zinc-blende CdTe in F-43m, interstitial Te, defect charge of +2 by r2SCAN (remark: such values missed their lab check, which had only other elements; metastable, as the same atoms form a lower defect) → Te 3d binding energy shift relative to defect-free bulk in the initial-state approximation (single atom 0.0 Å from the defect centre) 1.67 eV, Te 3d binding energy shift relative to defect-free bulk in the initial-state approximation (single atom 2.8 Å from the defect centre) 1.01 eV, initial-state contribution to the Te 3d XPS binding-energy shift from the pristine crystal, averaged over 2 atoms 3.0 Å from the defect centre 1.08 eV, Cd 3d binding energy shift relative to defect-free bulk in the initial-state approximation (single atom 3.1 Å from the defect centre) 0.83 eV, Cd 3d binding energy shift relative to defect-free bulk in the initial-state approximation (single atom 3.2 Å from the defect centre) 0.97 eV, Cd 3d binding energy shift relative to defect-free bulk in the initial-state approximation (single atom 3.3 Å from the defect centre) 0.80 eV